Na2Pt3Te4 (space group Fmmm) was studied in mTASK, where its density of states within about 0.2 eV of the Fermi level equals 0.123 states/eV per atom.
Within DFT-LDA, trigonal Zn2CdS2Se (space group P3m1, no. 156) is found to have a density of states within about 0.2 eV of the Fermi level of 0.204 states/eV per atom.